Compound	Space group	Functional	Result
Li₂₄CuZn₇P₄	#156	r2SCAN	crystal density 2.71 g/cc; ΔE vs. competing phases 26 meV/atom; E_coh 2.23 eV per atom; density of states at the Fermi level 0.14 per eV per atom
K₂Th₂O₅	#12	PBEsol	crystal density 5.85 g/cc; ΔE vs. competing phases 105 meV/atom
Mn₈AlSi₇N₁₆	#82	r2SCAN	crystal density 4.35 g/cc; ΔE vs. competing phases 28 meV/atom; E_coh 5.36 eV per atom; density of states at the Fermi level 0.26 per eV per atom
TlGeVO₅	#144	r2SCAN+rVV10	crystal density 5.06 g/cc; ΔE vs. competing phases 99 meV/atom; E_coh 5.14 eV per atom
ScZr₂₉In₅CBi₁₈	#149	r2SCAN	crystal density 9.46 g/cc; E_coh 4.73 eV per atom; density of states at the Fermi level 0.406 per eV per atom
CaCu₃AlSi	#10	r2SCAN	crystal density 5.16 g/cc; ΔE vs. competing phases 40 meV/atom; E_coh 3.98 eV per atom; density of states at the Fermi level 0.35 per eV per atom
Li₈Ba₃Ca₃Si₄N₁₂	#12	r2SCAN+rVV10	crystal density 3.97 g/cc; ΔE vs. competing phases 17 meV/atom; E_coh 4.55 eV per atom
RbNa₂Bi₃Te₃S₃	#12	r2SCAN+rVV10	crystal density 5.38 g/cc; ΔE vs. competing phases 84 meV/atom; E_coh 2.99 eV per atom